{"formula": "SiH3N(CH3)2 adsorbed on Ru/Si-terminated CsCl-type RuSi(110) precovered with 3.1 PF3 per nm²", "case": "in-plane cell area 0.97 nm²", "xc": "RPBE//rev-vdW-DF2", "remark": "the same calculation in rev-vdW-DF2 missed its lab check on clean surfaces", "adsorption energy (negative if bound) [eV]": -0.17}